First-principles data

Ca4Mg4Si3Ge in I4mm, +0.5% biaxial strain in the (001) plane | SOGGA11 | average volume per atom 25.6 A^3/atom
CoNi₂Ga in P4/mmm | PET-OMat-S (machine-learned potential) | formation energy -0.19 eV atom⁻¹
Ca2N2S in C2/c | vdW-DF2 | density of states within about 0.4 eV of the Fermi energy 0.534 states/eV per atom
TiTa₃Si₂C₆ in P3m1 | r²SCAN | average volume per atom 12.7 A^3/atom
Pd₃Cu₂In₂ in R-3m, ε_biax = +1% in the (0001) plane | HLE17 | density of states within about 0.2 eV of the Fermi energy 0.327 states/eV per atom
Ag₂SbAlSe₄ in Ama2 | PBEsol | D_calc 5.273 g/cm³ | average nearest-neighbor distance 2.477 Å | length of lattice vector a 8.702 Å | lattice constant b 8.289 Å | unit-cell parameter c 11.88 Å | average of the 4 shortest interatomic distances from the Al site 2.415 Å
alpha-CO in P213 | LDA | calculated minimum direct band gap 4.761 eV
RhCo₂Ir₂Al₅ in P4/mmm | r²SCAN | density of states within about 0.2 eV of the Fermi energy 0.180 states/eV per atom | spin polarization near the Fermi level 36.81 % | arithmetic mean of the Voigt and Reuss shear moduli 131.2 GPa | VRH Young's modulus 327.6 GPa | elastic stiffness c11 375.4 GPa | elastic stiffness c12 139.9 GPa
PbRu₂S₆ in P-31m, P = 2 GPa | PBEsol+DMFT | largest local d moment surviving at long times in the paramagnet 0.000 Bohr magnetons | max. d-shell μ_inst 1.373 Bohr magnetons
TiCo₂Ge in P4/mmm | RPA@PBEsol (remark: doubtful: it includes the strain energy of another functional's geometry) | energy relative to the Fm-3m ordering 202.0 meV per atom
FeNi₂Al₄ in I4/mmm | r²SCAN | bulk modulus B 140 GPa
CaSnI₄ in C2/m | DD-RSH-CAM | calculated band gap Eg 3.29 eV
BaNiF6 in R-3m, +4.5% biaxial strain in the (0001) plane | r²SCAN (remark: doubtful) | directional harmonic mean hole mass ⟨1/mh*⟩⁻¹ 5.843 m0
Sr₄CdS₅ in I4/m, at the lattice parameters of Sr₄PbS₅ | HSE06 | calculated band gap Eg 2.93 eV
In3Ga4P4As3 in R3m | SevenNet-l3i5 (machine-learned potential) | bulk modulus B 58 GPa
CuTaF₆ in P4₂/mcm | PBEsol | formation energy -2.60 eV atom⁻¹